r2SCAN gives cubic rubidium hexafluorotantalate (space group Fm3̄m, cubic) (-1% [001] uniaxial strain) a computed electronic band gap of 7.27 eV. PET-MAD-S 1.6+D3(BJ) (machine-learned potential) predicts that triclinic SiAsS (space group P1̄, triclinic) has a polycrystalline shear modulus in the Voigt-Reuss-Hill approximation of 10.80 GPa, an aggregate Young's modulus Y (VRH) of 27.91 GPa and a Poisson's ratio (Hill) of 0.292. r2SCAN gives rhombohedral Cu₅Ge (space group R32, rhombohedral) ((0001) plane strained biaxially by +0.8%) a strain along the (0001) plane normal of -0.602 %. HSE06 predicts that rhombohedral Ga₃Al₂P₂Sb₃ (space group R3m, rhombohedral) has a computed E_g^dir of 0.769 eV. HSE06 predicts that Ba3Mn2O8 (space group R-3m) has a net magnetization of 0.31 μB/atom. LDA gives orthorhombic Ti₃CoIr₂Al₆ (space group Cmmm, orthorhombic) (remark: doubtful: it includes the strain energy of another functional's geometry) a formation energy of -0.62 eV/atom. HSE06 predicts that WPt2Ni2 (space group C2/m) (remark: without LO-TO splitting) has a highest-frequency Γ mode without LO–TO splitting of 228 cm^-1. MACE-MPA-0 (machine-learned potential) predicts that hexagonal CaHgO₂ (space group P6₃/mmc, hexagonal) has a formation energy of -1.88 eV/atom. LDA predicts that hexagonal Ta₄Nb₃ (space group P6/mmm, hexagonal) ((0001) plane strained biaxially by -2.4%) has a computed electronic band gap of 0.00 eV. PBEsol predicts that monoclinic SrGeAs₂O₈ (space group C2/m, monoclinic) has a polycrystalline shear modulus in the Voigt-Reuss-Hill approximation of 46.38 GPa, an aggregate Young's modulus Y (VRH) of 113.5 GPa, a Poisson's ratio (Hill) of 0.223, an aggregate compressional wave velocity V_P of 5.311 km/s and a speed of sound (shear waves, polycrystal) of 3.170 km/s. r2SCAN predicts that hexagonal Ti₄InC₂S (space group P6̄m2, hexagonal) has a mean atomic volume of 13.7 Å3/atom. HSE06 predicts that orthorhombic Cr₂MoSi (space group Ama2, orthorhombic) has a formation energy of 0.24 eV/atom. r2SCAN predicts that Ti2IrAg (space group P4/mmm) has a crystal density of 10.39 g/cm^3, a ⟨d_NN⟩ of 2.743 Å, a unit-cell edge length a of 4.598 Å, a c-axis lattice parameter of 2.992 Å and an average nearest-neighbor distance at the 8-coordinate Ti site of 2.743 Å. SOGGA11 gives AlInN2 (space group P-4m2) a mean atomic volume of 12.8 Å3/atom. PBEsol predicts that Na2ScInBr6 (space group R3) has a C13 of 14.14 GPa, a C33 of 24.51 GPa, a C44 of 8.10 GPa, a Poisson's ratio (Hill) of 0.349, an aggregate compressional wave velocity V_P of 2.646 km/s and a speed of sound (shear waves, polycrystal) of 1.274 km/s. LDA gives orthorhombic HfPbO₄ (space group Cmmm, orthorhombic) a computed E_g^dir of 1.164 eV. WC predicts that orthorhombic lithium stannate (space group Cmc2₁, orthorhombic) (remark: doubtful: it includes the strain energy of another functional's geometry) has a formation energy of -1.79 eV/atom. PBEsol predicts that tetragonal PdNi₄Zn₅ (space group P4/mmm, tetragonal) (remark: without LO-TO splitting) has a highest-frequency Γ mode without LO–TO splitting of 259 cm^-1. PBEsol gives orthorhombic MgHgS₂ (space group Pmc2₁, orthorhombic) a mean atomic volume of 23.9 Å3/atom. PBEsol predicts that trigonal MnHfN₂ (space group P3m1, trigonal) has a compression modulus of 266 GPa. PBEsol predicts that trigonal GeSn₆C (space group P3m1, trigonal) ((0001) plane strained biaxially by +2.4%) has a min. optical phonon freq. at Γ (imag. as negative) of 24.91 cm^-1. MACE-MPA-0 (machine-learned potential) predicts that trigonal Zr₆C₂N (space group P3̄1m, trigonal) has a polycrystalline shear modulus in the Voigt-Reuss-Hill approximation of 65.11 GPa, an aggregate Young's modulus Y (VRH) of 166.8 GPa, a C11 of 261.9 GPa, a C12 of 66.79 GPa, a C13 of 69.99 GPa and a C33 of 207.7 GPa. LDA gives 2H-NbS2 (space group P63/mmc) (+2% uniaxial strain along [11-20]) a computed electronic band gap of 0.00 eV. Experiment gives unstrained NbS2 (2H, P63/mmc) a band gap of 0 eV (a metal, no gap). LDA predicts that orthorhombic YPt₂Zn₃ (space group Imm2, orthorhombic) has a density of states within about 0.2 eV of the Fermi energy of 0.365 states/eV per atom.